* cubic LiRuGa2 in Fm-3m, cubic: r2SCAN E_f -0.36 eV per atom
* monoclinic Tb2(AsO4)(PO4) in Pc, monoclinic: r2SCAN E_f -2.93 eV per atom
* orthorhombic MoTc3AlB4 in Pmm2, orthorhombic: HSE06 E_f -0.53 eV per atom
* hexagonal MgPdSb in P6_3mc, hexagonal: r2SCAN E_f -0.61 eV per atom
* orthorhombic LiCuZrS3 in Cmcm, orthorhombic: r2SCAN E_f -1.36 eV per atom
* trigonal Ba2H3Cl in P-3m1, trigonal: r2SCAN E_f -1.25 eV per atom
* ThGeTe in I4/mmm: r²SCAN+D4 E_f -1.15 eV per atom
* hexagonal LiAgTe in P6_3mc, hexagonal: r²SCAN+rVV10 E_f -0.58 eV per atom